Calculated properties

r²SCAN run on Pb4SSe2Te in P4/mmm, (110) surface, 12.3 Å film finished: electron affinity = 3.36 eV